First-principles data

crystal & space group & case & method & result \\
\hline
monoclinic HfZrS$_{2}$Se$_{2}$ & P2/m, No. 10 & free-standing 2D crystal, 2 layers & DFT-LDA & electron band mass 0.36 m₀ \\
orthorhombic NbVN$_{2}$ & Pmm2, No. 25 & neutral nitrogen self-interstitial, 32-atom cell, from the pure elements & DFT (PBEsol) & formation energy E$_{f}$ 3.05 eV \\
rhombohedral AlO3Ti & #161 & (11-20)-oriented surface, d_slab = 5.0 Å & DFT (PBEsol) & surface energy per unit area 1.41 J/m2 \\
monoclinic Ge$_{4}$S$_{2}$TeSe & Pc, No. 7 & - & rev-vdW-DF2 & density 4.936 g/cm^3; average nearest-neighbor distance ⟨d$_{NN}$⟩ 2.527 angstrom; lattice constant a 5.910 angstrom; cell parameter along the b axis 10.94 angstrom; cell length c 5.903 angstrom; conventional unit-cell parameter β 98.16 degrees \\